non-crystalline In–Ga–Zn oxide with [In]:[Ga]:[Zn] = 10:1:1, In atom (bonded to 6 O; 3.41 Å from the defect) at interstitial H (charge -1; as H on metal; nearest metals Zn at 1.8 Å, In at 1.9 Å, In at 2.9 Å, In at 3.3 Å and In at 3.4 Å) by LAK on r²SCAN geometries (remark: such values missed their lab check, which had only other elements; a learned potential made the glass; the structure isn't a minimum in HSE06; usually not the lowest form at this charge) → quadrupole coupling constant C_Q of ¹¹⁵In -197 MHz
a-InGaO (In:Ga = 2:1), In atom (bonded to 5 O and 1 H; to 6 O without the defect; 2.33 Å from the defect) at an O vacancy holding one H (charge +1; as H on metal; the missing O was bonded to 4 In; nearest metals In at 2.0 Å, In at 2.3 Å, In at 2.4 Å, In at 2.5 Å and In at 3.3 Å) by r²SCAN (remark: such values missed their lab check, which had only other elements; a learned potential made the glass; includes a lasting rearrangement of the glass) → quadrupole coupling constant C_Q of ¹¹⁵In -282 MHz, asymmetry η_Q of the quadrupole coupling tensor 0.44